Relaxed structures from a DFT study of these cases:
- an As vacancy with added NH near the interface of Al2O3 on As-terminated In0.5Ga0.5As(001)
- an As vacancy near the interface of Al2O3 on As-terminated In0.5Ga0.5As(001)

They can include metastable forms and reference structures, such as a clean host or a free molecule. Learned potentials proposed many of the starting structures, and made any amorphous part.

A periodic cell (Al58As55Ga24H5In24NO81, charge -1), relaxed in r2SCAN:
248
Lattice="11.849 0 0 0 11.7451 0 -0.5169 -0.4714 31.2563" pbc="T T T"
As 0.966 0.735 0.222
As 7.94 2.067 0.203
As 4.142 4.7 0.181
As 8.129 7.723 0.256
As 10.652 4.803 0.406
H 5.25 5.722 0.384
As 0.671 6.476 0.495
As 3.489 9.336 0.607
As 9.614 9.684 0.648
In 11.817 2.733 1.588
In 5.8 8.702 1.576
Ga 2.669 11.441 1.613
In 5.734 2.923 1.688
Ga 8.533 -0.011 1.756
Ga 2.638 5.686 1.908
Ga 9.019 5.913 1.872
In 11.703 8.582 1.909
As 4.127 1.275 3.04
As 10.099 1.357 3.138
As 7.402 4.389 3.138
As 4.199 7.163 3.207
As 7.273 10.147 3.238
As 1.437 4.091 3.326
As 1.416 10.106 3.327
As 10.151 7.25 3.541
Ga 8.707 2.799 4.623
Ga 2.866 2.691 4.718
In 5.733 5.69 4.734
Ga 2.827 8.61 4.719
In 5.676 11.634 4.687
In 11.61 11.588 4.714
In 11.74 5.615 4.825
Ga 8.674 8.715 4.815
As 7.348 1.324 6.135
As 1.445 1.258 6.189
As 4.198 4.161 6.215
As 10.049 4.189 6.214
As 1.483 7.148 6.223
As 7.314 7.185 6.22
As 4.154 10.11 6.201
As 10.07 10.138 6.256
In 5.79 2.727 7.722
In 11.695 2.738 7.681
Ga 2.826 5.657 7.671
Ga 8.702 5.705 7.682
In 11.699 8.616 7.697
In 5.746 8.654 7.722
Ga 2.788 11.54 7.703
Ga 8.696 11.61 7.67
As 10.08 1.279 9.148
As 1.445 4.224 9.147
As 4.185 1.243 9.186
As 7.355 4.241 9.184
As 4.171 7.116 9.152
As 10.082 7.151 9.169
As 1.446 10.072 9.194
As 7.37 10.129 9.163
Ga 2.81 2.746 10.622
Ga 8.734 2.754 10.626
In 11.67 11.556 10.646
In -0.165 5.672 10.654
In 5.733 5.675 10.696
Ga 2.824 8.56 10.651
Ga 8.728 8.652 10.657
In 5.793 11.539 10.713
As 1.427 1.308 12.077
As 7.386 1.332 12.15
As 10.125 4.144 12.117
As 1.434 7.121 12.137
As 7.333 7.183 12.111
As 4.237 9.971 12.121
As 4.145 4.17 12.17
As 10.098 10.116 12.155
Ga 2.835 11.519 13.42
Ga 8.711 5.656 13.473
In -0.107 8.658 13.621
Ga 8.751 -0.115 13.652
In -0.124 2.724 13.688
In 5.747 2.712 13.702
Ga 2.754 5.621 13.659
In 5.806 8.566 13.793
As 10.089 7.076 14.895
As 4.127 1.091 15.003
As 1.554 10.174 14.993
As 7.396 4.27 15.054
As 7.476 10.161 15.12
As 4.102 7.007 15.152
As 10.24 1.25 15.269
As 1.436 4.113 15.285
Ga 8.771 2.849 16.511
In -0.269 5.72 16.535
Ga 8.941 8.567 16.498
Ga 2.965 8.775 16.542
Ga 2.703 2.306 16.636
In 5.576 11.287 16.635
In 5.78 5.6 16.696
In 0.112 -0.242 16.773
As 6.769 7.9 17.405
As 0.828 7.873 17.603
H 2.47 0.235 17.826
H 8.413 0.29 17.774
As 7.307 1.325 17.752
N 1.755 0.993 17.907
As 4.529 3.375 17.879
As 10.812 9.433 18.065
As 9.938 4.516 18.23
As 3.912 10.158 18.294
H 1.159 7.546 19.045
Al 2.943 4.032 19.421
O 9.583 -0.24 19.722
O 1.343 4.738 19.713
Al 1.537 1.105 19.82
O -0.049 1.998 19.814
Al -0.214 3.785 19.819
O 6.817 5.905 19.816
Al 6.872 7.884 19.802
Al 8.573 5.75 19.917
O 6.903 9.644 20.103
Al 7.447 1.758 20.155
O 4.478 0.47 20.32
Al 10.395 1.069 20.436
O 8.734 7.504 20.377
O 9.118 2.345 20.497
O 2.65 2.524 20.517
O 3.764 5.228 20.537
Al 8.268 10.698 20.478
Al 5.509 10.831 20.455
Al 4.485 2.123 20.557
O 6.138 2.871 20.66
O 7.069 0.191 20.896
Al 5.427 5.803 20.869
O 1.088 -0.117 21.003
Al 2.074 5.904 21.012
O 5.409 7.566 21.031
O 2.581 7.574 21.375
O 11.136 3.867 21.559
O 8.726 4.994 21.556
O 0.334 6.443 21.584
Al 9.813 8.284 21.598
O -0.34 8.956 21.772
O 9.082 9.901 21.844
Al 4.104 8.388 21.932
Al 9.307 3.356 21.97
O 4.698 10.093 21.951
O 10.519 0.784 22.219
Al 0.64 10.482 22.211
Al 1.035 7.927 22.341
O 4.375 2.757 22.371
Al 6.151 3.371 22.405
O 6.214 5.184 22.393
O 1.937 4.793 22.456
O 7.778 2.606 22.628
Al 0.144 5.027 22.587
Al 2.682 3.226 22.67
Al 7.91 5.948 22.862
O 9.284 7.2 22.952
O 1.901 9.486 22.954
Al 9.737 10.884 23.152
Al 11.392 1.9 23.29
O 1.233 2.425 23.264
Al 4.79 11.042 23.488
O 10.081 3.048 23.639
O 5.875 0.806 23.699
O 4.073 7.778 23.653
O 11.423 10.785 23.728
O 8.476 0.058 23.96
Al 7.466 1.507 23.961
O 1.199 7.389 24.046
O 3.519 0.57 24.06
O 7.075 7.114 24.185
O 6.065 3.206 24.261
O 8.291 4.908 24.343
O 11.427 5.218 24.283
O 6.127 10.068 24.308
Al 4.619 1.992 24.384
Al 2.561 8.645 24.49
O 9.068 9.472 24.493
O 3.204 3.33 24.562
Al 8.805 7.75 24.583
Al 5.368 7.234 24.713
O 3.758 10.024 24.783
Al 9.931 4.346 24.858
Al 7.716 10.476 24.901
O -0.069 1.444 24.977
Al 6.646 4.678 25.041
Al 1.512 2.415 25.164
O 5.085 5.534 25.22
Al -0.142 -0.258 25.321
Al 0.794 6.162 25.262
Al 3.013 -0.255 25.61
Al 3.578 4.65 25.749
O 7.892 1.701 25.755
O 2.445 5.93 25.882
O 9.565 7.002 25.929
Al 5.309 9.891 25.919
O 1.343 10.775 25.881
O 2.447 1.33 26.242
O 4.932 1.998 26.217
O 0.967 3.69 26.212
O 5.311 8.133 26.256
O 2.237 8.479 26.264
O 10.312 0.051 26.426
O 9.846 3.495 26.403
Al 9.535 1.693 26.53
O 7.112 10.271 26.54
Al 6.55 2.367 26.71
O 6.8 4.134 26.694
O 4.403 11.136 26.83
O 0.294 6.751 26.865
Al 10.581 7.576 27.219
O 11.148 9.273 27.237
Al 1.141 9.589 27.293
O 3.504 3.886 27.398
Al 2.142 7.021 27.414
Al 3.498 2.064 27.487
Al 1.091 3.67 27.944
Al 10.63 10.853 27.942
Al 5.2 7.646 27.986
Al 9.682 3.727 28.248
O 3.825 6.551 28.192
Al 7.695 10.036 28.204
O 9.379 1.946 28.308
Al 6.746 4.875 28.294
O 8.412 8.481 28.348
O 0.469 11.162 28.339
O 6.899 2.061 28.381
O 6.583 6.611 28.382
O 1.854 2.152 28.59
O 1.782 8.477 28.613
Al 4.75 11.24 28.593
O 11.34 4.117 28.656
O 8.455 4.93 28.721
O 1.675 5.303 28.674
O 4.707 9.179 28.741
O 9.052 11.131 28.677
O 10.347 6.769 28.812
O 4.455 1.362 28.851
Al 3.606 4.915 28.927
O 6.549 11.198 28.949
Al 7.997 0.827 29.149
Al 8.438 6.874 29.069
O 5.415 4.126 29.171
O 2.984 11.058 29.161
Al 1.561 0.479 29.322
Al -0.087 5.737 29.334
Al 3.069 9.293 29.552
Al 5.666 2.38 29.658
H 9.525 9.426 30.476

A periodic cell (Al58As55Ga24H5In24NO81, net moment 1 μB), relaxed in r2SCAN:
248
Lattice="11.849 0 0 0 11.7451 0 -0.5169 -0.4714 31.2563" pbc="T T T"
As 4.051 4.767 0.156
As 0.963 0.669 0.258
As 8.162 7.671 0.284
As 8.397 1.832 0.378
As 10.641 4.741 0.435
H 5.255 5.662 0.394
As 0.641 6.435 0.524
As 3.527 9.335 0.624
As 9.688 9.592 0.668
In 5.928 2.748 1.341
In 11.802 2.669 1.605
In 5.85 8.689 1.562
Ga 2.732 11.451 1.63
Ga 8.724 11.625 1.821
Ga 2.637 5.715 1.903
Ga 9.023 5.841 1.907
In 11.753 8.543 1.929
As 4.239 1.307 2.949
As 7.389 4.267 3.046
As 4.236 7.159 3.198
As 7.334 10.11 3.246
As 10.205 1.292 3.26
As 1.466 4.07 3.297
As 1.471 10.082 3.329
As 10.172 7.214 3.543
Ga 2.944 2.687 4.637
Ga 8.736 2.773 4.589
In 5.78 5.627 4.643
In 5.713 11.634 4.617
Ga 2.879 8.598 4.705
In -0.077 5.581 4.796
Ga 8.699 8.683 4.804
In 11.715 11.547 4.777
As 7.37 1.307 6.111
As 1.536 1.272 6.18
As 4.225 4.167 6.177
As 10.062 4.182 6.194
As 1.506 7.136 6.193
As 7.323 7.144 6.18
As 4.201 10.121 6.17
As 10.093 10.116 6.254
In -0.124 2.732 7.616
Ga 2.845 5.653 7.619
Ga 8.72 5.705 7.633
In -0.127 8.598 7.649
Ga 8.721 11.613 7.628
In 5.811 2.727 7.657
In 5.77 8.64 7.661
Ga 2.847 11.548 7.664
As 10.095 1.3 9.117
As 1.453 4.231 9.112
As 7.364 4.244 9.139
As 4.171 7.13 9.115
As 10.087 7.162 9.132
As 1.465 10.081 9.137
As 7.381 10.133 9.124
As 4.209 1.27 9.157
Ga 2.817 2.758 10.561
Ga 8.742 2.785 10.57
In -0.176 5.677 10.583
In 5.733 5.679 10.616
Ga 2.808 8.571 10.583
Ga 8.744 8.675 10.588
In -0.147 11.573 10.564
In 5.819 11.574 10.642
As 1.418 1.344 12.035
As 7.341 7.191 12.035
As 4.217 10.022 12.031
As 7.389 1.378 12.115
As 4.147 4.182 12.121
As 10.105 4.189 12.09
As 1.392 7.138 12.093
As 10.128 10.146 12.093
Ga 2.83 -0.19 13.333
Ga 8.687 5.695 13.436
Ga 8.824 -0.041 13.532
Ga 2.693 5.596 13.541
In -0.144 2.767 13.619
In 5.793 8.608 13.608
In -0.149 8.661 13.584
In 5.769 2.78 13.665
As 4.08 1.165 14.937
As 4.038 7.076 14.939
As 9.993 7.142 14.919
As 7.461 10.243 14.913
As 1.514 10.25 14.92
As 7.357 4.38 15.08
As 10.192 1.343 15.229
As 1.377 4.167 15.244
Ga 2.912 8.775 16.313
Ga 8.852 8.806 16.357
In 5.701 11.483 16.411
Ga 8.736 2.934 16.526
In 5.536 5.665 16.548
In 11.533 5.779 16.518
Ga 2.675 2.384 16.571
In 0.039 -0.173 16.677
As 6.626 7.929 17.51
As 0.805 7.954 17.544
H 2.47 0.221 17.645
As 4.535 3.474 17.746
H 8.448 0.335 17.77
N 1.752 0.933 17.824
As 7.333 1.361 17.789
As 4.725 9.518 17.89
As 10.754 9.511 18.001
As 9.953 4.556 18.264
H 1.137 7.661 18.994
Al 2.989 4.008 19.388
O 9.607 -0.213 19.737
Al 1.519 1.082 19.733
O 1.384 4.712 19.728
O -0.042 2.007 19.759
Al -0.184 3.794 19.842
O 6.851 5.914 19.828
Al 6.903 7.872 19.911
Al 8.603 5.731 19.986
O 4.535 0.362 20.195
Al 7.443 1.766 20.217
O 6.942 9.65 20.166
O 2.714 2.414 20.262
O 8.751 7.509 20.384
Al 10.416 1.102 20.456
O 9.113 2.365 20.514
O 3.789 5.206 20.523
Al 8.331 10.705 20.515
Al 5.633 10.856 20.616
Al 4.424 1.981 20.658
O 6.053 2.79 20.688
O 1.094 -0.146 20.933
Al 5.439 5.785 20.869
O 7.124 0.188 20.976
Al 2.106 5.885 21.015
O 5.43 7.557 21.071
O 2.612 7.565 21.366
O 11.161 3.851 21.583
O 8.732 4.99 21.616
O 0.355 6.433 21.568
Al 9.832 8.267 21.632
O -0.327 8.943 21.746
O 9.113 9.893 21.871
Al 9.302 3.341 22.017
Al 4.114 8.373 21.987
O 4.723 10.091 21.999
O 10.574 0.844 22.221
Al 0.629 10.489 22.192
Al 1.056 7.929 22.323
O 4.282 2.737 22.371
Al 6.097 3.342 22.43
O 6.196 5.149 22.383
O 1.966 4.835 22.497
O 7.748 2.594 22.637
Al 0.152 5.039 22.607
Al 2.721 3.342 22.939
Al 7.878 5.928 22.925
O 1.911 9.495 22.931
O 9.272 7.198 22.973
Al 9.701 10.825 23.244
Al 11.403 1.945 23.32
O 1.245 2.502 23.349
Al 4.77 11.03 23.569
O 5.853 0.807 23.716
O 10.064 3.067 23.677
O 4.068 7.763 23.686
O 11.408 10.766 23.727
O 8.466 0.082 23.994
Al 7.436 1.528 24.02
O 1.19 7.405 24.029
O 3.515 0.571 24.13
O 7.057 7.142 24.16
O 6.036 3.183 24.275
O 11.413 5.234 24.291
O 8.249 4.895 24.401
O 6.12 10.088 24.365
Al 4.628 1.957 24.522
Al 2.538 8.65 24.517
O 9.036 9.495 24.512
Al 8.772 7.765 24.597
O 3.255 3.352 24.675
Al 5.368 7.219 24.752
O 3.741 10.014 24.813
Al 9.92 4.363 24.91
O -0.069 1.414 24.979
Al 7.699 10.515 24.973
Al 6.634 4.599 25.14
Al -0.168 -0.28 25.338
Al 1.458 2.389 25.258
O 5.107 5.52 25.283
Al 0.77 6.201 25.264
Al 2.994 -0.271 25.671
O 7.823 1.668 25.842
Al 3.581 4.687 25.859
O 2.412 5.933 25.881
O 9.526 7.006 25.933
O 1.323 10.768 25.891
Al 5.304 9.88 25.98
O 2.439 1.326 26.291
O 4.937 1.996 26.317
O 0.915 3.68 26.256
O 5.311 8.124 26.277
O 2.204 8.475 26.279
O 10.281 0.053 26.432
O 9.812 3.485 26.434
Al 9.488 1.686 26.585
O 7.093 10.269 26.595
O 6.788 4.071 26.783
O 0.249 6.783 26.841
Al 6.535 2.31 26.915
O 4.392 11.135 26.859
Al 10.536 7.586 27.236
O 11.114 9.283 27.233
Al 1.108 9.588 27.32
Al 2.087 7.014 27.448
O 3.435 3.897 27.469
Al 3.441 2.077 27.569
Al 1.064 3.694 27.988
Al 5.178 7.642 28.013
Al 10.601 10.854 27.96
O 3.792 6.56 28.169
O 9.334 1.947 28.341
Al 9.655 3.721 28.307
Al 7.673 10.033 28.265
O 0.441 11.166 28.341
Al 6.719 4.875 28.363
O 6.562 6.613 28.404
O 8.399 8.475 28.36
O 6.857 2.081 28.613
O 1.806 2.156 28.627
O 1.745 8.478 28.632
Al 4.724 11.245 28.637
O 11.312 4.122 28.694
O 1.612 5.372 28.658
O 4.681 9.179 28.744
O 9.032 11.125 28.693
O 8.434 4.936 28.76
O 10.326 6.774 28.823
O 4.411 1.358 28.888
Al 3.566 4.97 28.995
O 6.52 11.196 29.002
Al 8.421 6.875 29.107
O 5.348 4.17 29.187
O 2.947 11.048 29.162
Al 7.999 0.805 29.282
Al 1.523 0.469 29.362
Al -0.127 5.746 29.384
Al 3.042 9.287 29.569
Al 5.505 2.446 29.798
H 9.566 9.387 30.497

A periodic cell (Al58As55Ga24H5In24NO81, net moment 1 μB), relaxed in r2SCAN:
248
Lattice="11.849 0 0 0 11.7451 0 -0.5169 -0.4714 31.2563" pbc="T T T"
As 0.937 0.708 0.232
As 4.1 4.722 0.192
As 8.018 2.014 0.258
As 8.114 7.689 0.252
As 10.622 4.786 0.411
H 5.235 5.71 0.407
As 0.646 6.472 0.526
As 3.478 9.329 0.627
As 9.607 9.658 0.645
In 11.795 2.722 1.583
In 5.73 2.894 1.605
In 5.802 8.694 1.563
Ga 2.661 11.441 1.618
Ga 8.574 11.718 1.744
Ga 2.615 5.714 1.914
Ga 8.987 5.89 1.868
In 11.685 8.588 1.904
As 4.12 1.286 3.019
As 7.37 4.359 3.108
As 10.103 1.354 3.154
As 4.191 7.174 3.203
As 7.276 10.147 3.217
As 1.422 4.093 3.311
As 1.404 10.105 3.325
As 10.124 7.247 3.526
Ga 8.695 2.805 4.595
In 5.668 11.635 4.645
Ga 2.855 2.699 4.692
In 5.724 5.684 4.698
Ga 2.821 8.618 4.703
In 11.611 11.597 4.706
In 11.715 5.614 4.795
Ga 8.65 8.72 4.791
As 7.326 1.333 6.106
As 1.435 1.275 6.176
As 4.172 4.183 6.191
As 10.022 4.203 6.195
As 1.458 7.157 6.192
As 7.286 7.193 6.196
As 4.142 10.13 6.177
As 10.045 10.155 6.233
Ga 8.676 -0.108 7.631
In 11.673 2.759 7.637
Ga 2.796 5.676 7.632
Ga 8.681 5.728 7.636
In 11.674 8.632 7.641
In 5.769 2.747 7.669
In 5.723 8.673 7.681
Ga 2.78 11.562 7.66
As 4.156 1.283 9.147
As 10.05 1.317 9.126
As 1.411 4.25 9.12
As 7.325 4.266 9.143
As 4.131 7.147 9.122
As 10.05 7.184 9.124
As 1.418 10.095 9.142
As 7.344 10.161 9.129
In 11.661 -0.156 10.574
In 5.775 -0.145 10.644
Ga 2.784 2.778 10.565
Ga 8.7 2.802 10.581
In 5.695 5.695 10.628
In 11.634 5.703 10.587
Ga 2.767 8.586 10.592
Ga 8.714 8.694 10.588
As 1.389 1.358 12.035
As 7.312 7.208 12.035
As 4.186 10.036 12.031
As 7.351 1.392 12.122
As 4.116 4.193 12.129
As 10.075 4.204 12.091
As 1.36 7.151 12.101
As 10.096 10.152 12.098
Ga 2.802 -0.176 13.338
Ga 8.658 5.71 13.439
Ga 8.805 -0.024 13.531
Ga 2.666 5.61 13.549
In -0.171 2.779 13.624
In 5.767 8.625 13.613
In -0.174 8.678 13.592
In 5.745 2.799 13.674
As 4.063 1.173 14.941
As 4.015 7.09 14.947
As 9.973 7.15 14.923
As 1.497 10.258 14.93
As 7.444 10.254 14.915
As 7.34 4.392 15.085
As 10.174 1.345 15.231
As 1.36 4.173 15.249
Ga 2.899 8.788 16.33
Ga 8.834 8.814 16.36
In 5.688 11.491 16.418
Ga 8.738 2.949 16.522
In 5.52 5.676 16.546
In 11.521 5.788 16.519
Ga 2.663 2.39 16.576
In 0.027 -0.162 16.684
As 6.612 7.935 17.516
H 2.471 0.224 17.643
As 0.791 7.961 17.552
As 4.535 3.473 17.741
H 8.448 0.341 17.756
N 1.756 0.936 17.834
As 7.333 1.369 17.781
As 4.721 9.527 17.91
As 10.74 9.517 18.003
As 9.968 4.553 18.274
H 1.117 7.658 19
Al 3.004 3.999 19.393
O 9.615 -0.212 19.733
Al 1.537 1.078 19.741
O 1.401 4.706 19.736
O -0.025 2.001 19.773
Al -0.17 3.79 19.845
O 6.87 5.906 19.829
Al 6.918 7.862 19.91
Al 8.624 5.725 19.98
O 4.539 0.353 20.198
Al 7.459 1.759 20.205
O 6.958 9.637 20.169
O 2.728 2.412 20.284
O 8.766 7.502 20.384
Al 10.429 1.095 20.456
O 9.13 2.357 20.515
O 3.808 5.19 20.535
Al 8.343 10.697 20.508
Al 5.641 10.843 20.599
Al 4.441 1.972 20.659
O 6.069 2.783 20.689
O 1.119 -0.153 20.941
Al 5.459 5.774 20.87
O 7.133 0.181 20.964
Al 2.124 5.87 21.022
O 5.447 7.545 21.075
O 2.629 7.549 21.371
O 11.179 3.841 21.59
O 8.753 4.981 21.61
O 0.374 6.42 21.582
Al 9.856 8.258 21.623
O -0.299 8.932 21.751
O 9.14 9.884 21.858
Al 9.325 3.336 22.015
Al 4.131 8.362 21.985
O 4.741 10.079 21.993
O 10.584 0.822 22.226
Al 0.666 10.474 22.192
Al 1.077 7.913 22.333
O 4.306 2.713 22.386
Al 6.121 3.333 22.427
O 6.221 5.141 22.386
O 1.983 4.815 22.502
O 7.771 2.588 22.629
Al 0.172 5.023 22.616
Al 2.733 3.317 22.93
Al 7.907 5.922 22.914
O 1.942 9.478 22.935
O 9.299 7.186 22.965
Al 9.745 10.825 23.216
Al 11.42 1.924 23.327
O 1.264 2.472 23.354
Al 4.797 11.013 23.561
O 5.882 0.791 23.703
O 10.086 3.052 23.679
O 4.092 7.754 23.687
O 11.446 10.758 23.723
O 8.491 0.051 23.969
Al 7.474 1.499 23.988
O 1.213 7.394 24.042
O 3.538 0.549 24.124
O 7.086 7.125 24.169
O 6.054 3.178 24.271
O 11.444 5.216 24.304
O 8.279 4.886 24.388
O 6.148 10.067 24.356
Al 4.647 1.944 24.488
Al 2.567 8.636 24.521
O 9.08 9.473 24.502
Al 8.812 7.745 24.594
O 3.267 3.331 24.671
Al 5.393 7.215 24.75
O 3.774 9.998 24.817
Al 9.942 4.353 24.91
O -0.055 1.401 24.993
Al 7.735 10.485 24.95
Al 6.652 4.613 25.108
Al -0.138 -0.301 25.337
Al 1.489 2.367 25.265
O 5.118 5.517 25.265
Al 0.793 6.191 25.277
Al 3.026 -0.289 25.672
O 7.886 1.671 25.788
Al 3.608 4.665 25.85
O 2.433 5.906 25.897
O 9.574 6.981 25.924
O 1.355 10.742 25.886
Al 5.339 9.867 25.975
O 2.469 1.301 26.302
O 4.96 1.96 26.286
O 0.952 3.649 26.277
O 5.337 8.112 26.285
O 2.241 8.449 26.285
O 10.309 0.025 26.432
O 9.847 3.475 26.437
Al 9.538 1.673 26.568
O 7.137 10.253 26.578
Al 6.57 2.31 26.81
O 6.8 4.076 26.75
O 0.28 6.76 26.866
O 4.423 11.11 26.868
Al 10.558 7.568 27.246
O 11.147 9.263 27.241
Al 1.141 9.562 27.317
O 3.509 3.868 27.461
Al 2.122 6.987 27.459
Al 3.501 2.046 27.569
Al 1.095 3.66 28.005
Al 5.203 7.62 28.018
Al 10.64 10.839 27.964
O 3.829 6.522 28.192
Al 7.718 10.001 28.246
O 9.394 1.915 28.337
Al 9.692 3.697 28.304
Al 6.751 4.848 28.345
O 8.447 8.441 28.326
O 0.483 11.147 28.338
O 6.588 6.586 28.393
O 6.916 2.027 28.474
O 1.867 2.138 28.638
O 1.777 8.455 28.634
Al 4.763 11.213 28.642
O 11.346 4.094 28.707
O 8.463 4.909 28.74
O 1.66 5.324 28.681
O 9.068 11.102 28.704
O 10.349 6.745 28.828
O 4.704 9.152 28.763
O 4.476 1.334 28.906
Al 3.619 4.911 28.988
O 6.562 11.151 28.99
Al 8.445 6.847 29.097
Al 8.019 0.787 29.223
O 5.421 4.105 29.216
O 2.984 11.036 29.175
Al 1.559 0.454 29.36
Al -0.098 5.723 29.385
Al 3.062 9.272 29.577
Al 5.667 2.365 29.751
H 9.544 9.396 30.48

A periodic cell (Al58As55Ga24H5In24NO81, charge +1), relaxed in r2SCAN:
248
Lattice="11.849 0 0 0 11.7451 0 -0.5169 -0.4714 31.2563" pbc="T T T"
As 0.93 0.726 0.223
As 7.954 2.062 0.235
As 4.141 4.715 0.211
As 8.119 7.74 0.256
As 10.649 4.837 0.419
H 5.252 5.736 0.407
As 0.673 6.503 0.52
As 3.466 9.342 0.626
As 9.604 9.698 0.647
In 11.808 2.749 1.57
In 5.79 8.722 1.564
Ga 2.65 11.457 1.608
In 5.727 2.934 1.697
Ga 8.528 0 1.762
Ga 2.629 5.712 1.922
Ga 9.006 5.941 1.875
In 11.69 8.613 1.909
As 4.105 1.297 3.03
As 10.091 1.384 3.129
As 7.391 4.414 3.131
As 4.189 7.192 3.202
As 7.256 10.167 3.228
As 1.419 4.107 3.315
As 1.403 10.133 3.326
As 10.133 7.284 3.538
Ga 8.696 2.829 4.598
Ga 2.848 2.718 4.7
In 5.719 5.717 4.714
Ga 2.814 8.636 4.7
In 11.596 11.622 4.693
In 5.659 11.66 4.661
In 11.722 5.639 4.796
Ga 8.653 8.751 4.796
As 7.328 1.357 6.105
As 1.423 1.294 6.171
As 4.171 4.2 6.191
As 10.026 4.227 6.191
As 1.459 7.178 6.194
As 7.288 7.224 6.199
As 4.136 10.145 6.177
As 10.045 10.183 6.232
Ga 8.675 -0.085 7.631
In 11.672 2.779 7.642
Ga 2.797 5.694 7.631
Ga 8.676 5.747 7.635
In 11.673 8.655 7.637
In 5.769 2.767 7.669
In 5.721 8.695 7.69
Ga 2.769 11.577 7.657
As 4.155 1.296 9.136
As 10.049 1.336 9.121
As 1.413 4.27 9.117
As 7.326 4.284 9.136
As 4.131 7.162 9.118
As 10.051 7.205 9.117
As 1.415 10.113 9.14
As 7.345 10.183 9.127
In 5.771 -0.13 10.643
In 11.661 -0.136 10.571
Ga 2.782 2.789 10.558
Ga 8.703 2.821 10.576
In 5.697 5.713 10.624
In 11.634 5.721 10.585
Ga 2.768 8.602 10.587
Ga 8.708 8.709 10.587
As 1.391 1.371 12.03
As 7.315 7.22 12.03
As 4.187 10.047 12.023
As 7.353 1.409 12.11
As 4.121 4.204 12.115
As 10.077 4.22 12.082
As 1.362 7.169 12.091
As 10.098 10.169 12.089
Ga 2.804 -0.166 13.329
Ga 8.663 5.722 13.434
Ga 8.793 -0.017 13.527
Ga 2.668 5.621 13.536
In -0.168 2.797 13.614
In 5.768 8.637 13.606
In -0.176 8.69 13.589
In 5.744 2.808 13.671
As 4.064 1.179 14.929
As 4.02 7.096 14.93
As 9.974 7.161 14.916
As 1.497 10.27 14.917
As 7.441 10.262 14.909
As 7.343 4.401 15.076
As 10.176 1.358 15.213
As 1.363 4.188 15.233
Ga 2.897 8.791 16.313
In 5.684 -0.245 16.412
Ga 8.834 8.823 16.353
Ga 8.725 2.945 16.515
In 5.516 5.682 16.539
In 11.522 5.795 16.51
Ga 2.666 2.402 16.561
In 0.025 -0.154 16.674
As 6.614 7.938 17.5
As 0.792 7.968 17.537
H 2.466 0.232 17.617
H 8.446 0.341 17.749
As 4.538 3.48 17.723
N 1.752 0.944 17.813
As 7.331 1.368 17.78
As 4.718 9.528 17.889
As 10.741 9.526 17.994
As 9.968 4.542 18.248
H 1.124 7.673 18.986
Al 3.007 3.994 19.384
O 9.614 -0.218 19.72
Al 1.537 1.072 19.727
O 1.401 4.699 19.723
O -0.025 1.994 19.76
Al -0.168 3.782 19.831
O 6.864 5.903 19.81
Al 6.916 7.859 19.898
Al 8.616 5.718 19.961
O 4.541 0.343 20.19
Al 7.455 1.757 20.209
O 6.956 9.635 20.154
O 2.733 2.404 20.269
Al 10.427 1.089 20.444
O 8.767 7.494 20.367
O 9.131 2.354 20.499
O 3.807 5.182 20.527
Al 8.344 10.691 20.498
Al 5.645 10.838 20.601
Al 4.436 1.956 20.667
O 6.056 2.777 20.682
O 1.123 -0.16 20.926
Al 5.457 5.771 20.858
O 7.136 0.176 20.961
Al 2.123 5.863 21.014
O 5.447 7.541 21.064
O 2.63 7.541 21.366
O 11.175 3.842 21.572
O 8.749 4.977 21.591
O 0.373 6.416 21.573
Al 9.857 8.249 21.61
O -0.299 8.927 21.743
O 9.14 9.874 21.846
Al 9.327 3.334 21.998
Al 4.131 8.355 21.979
O 4.743 10.071 21.989
O 10.582 0.814 22.213
Al 0.671 10.468 22.179
Al 1.077 7.906 22.329
O 4.301 2.7 22.389
Al 6.119 3.331 22.419
O 6.221 5.138 22.374
O 1.978 4.804 22.492
O 7.768 2.581 22.609
Al 0.168 5.019 22.605
Al 2.726 3.309 22.928
Al 7.908 5.917 22.899
O 1.943 9.47 22.929
O 9.299 7.178 22.953
Al 9.749 10.813 23.203
Al 11.415 1.912 23.32
O 1.259 2.458 23.352
Al 4.798 11.005 23.555
O 5.884 0.786 23.69
O 10.086 3.048 23.663
O 4.093 7.749 23.682
O 11.451 10.758 23.712
O 8.494 0.037 23.956
Al 7.482 1.486 23.964
O 1.215 7.385 24.04
O 3.54 0.541 24.117
O 7.088 7.113 24.168
O 6.053 3.178 24.262
O -0.402 5.207 24.297
O 8.282 4.881 24.371
O 6.149 10.059 24.352
Al 4.646 1.94 24.469
Al 2.569 8.63 24.513
O 9.084 9.461 24.495
Al 8.817 7.734 24.586
O 3.261 3.326 24.666
Al 5.394 7.214 24.746
O 3.775 9.991 24.813
Al 9.942 4.348 24.894
Al 7.739 10.474 24.942
O -0.071 1.402 24.996
Al 6.653 4.619 25.089
Al -0.139 -0.306 25.329
Al 1.482 2.362 25.261
O 5.116 5.515 25.258
Al 0.797 6.179 25.275
Al 3.026 -0.295 25.663
O 7.899 1.672 25.761
Al 3.611 4.658 25.841
O 2.438 5.9 25.9
O 9.58 6.971 25.919
O 1.352 10.738 25.882
Al 5.339 9.863 25.97
O 2.465 1.294 26.294
O 4.96 1.953 26.269
O 0.954 3.645 26.278
O 5.34 8.107 26.286
O 2.242 8.445 26.28
O 10.307 0.011 26.427
O 9.85 3.473 26.423
Al 9.548 1.667 26.549
O 7.14 10.253 26.573
O 6.804 4.08 26.734
Al 6.576 2.313 26.767
O 0.288 6.744 26.873
O 4.422 11.103 26.865
Al 10.566 7.558 27.239
O 11.149 9.252 27.239
Al 1.141 9.556 27.309
O 3.523 3.86 27.454
Al 2.132 6.987 27.451
Al 3.506 2.038 27.551
Al 1.092 3.648 28.006
Al 5.206 7.615 28.019
Al 10.64 10.83 27.956
O 3.833 6.515 28.201
Al 7.719 9.999 28.239
O 9.397 1.913 28.323
Al 9.691 3.696 28.278
Al 6.754 4.842 28.332
O 8.444 8.44 28.327
O 0.482 11.138 28.337
O 6.922 2.015 28.429
O 6.59 6.58 28.405
O 1.871 2.131 28.633
O 1.781 8.449 28.629
Al 4.764 11.206 28.636
O 11.342 4.089 28.704
O 8.464 4.901 28.741
O 1.671 5.297 28.697
O 9.07 11.1 28.705
O 10.349 6.742 28.826
O 4.707 9.148 28.766
O 4.475 1.329 28.895
Al 3.618 4.896 28.98
O 6.565 11.151 28.988
Al 8.447 6.846 29.091
Al 8.019 0.787 29.195
O 5.432 4.091 29.214
O 2.986 11.034 29.175
Al 1.56 0.45 29.347
Al -0.096 5.717 29.377
Al 3.062 9.27 29.571
Al 5.687 2.348 29.703
H 9.521 9.438 30.478
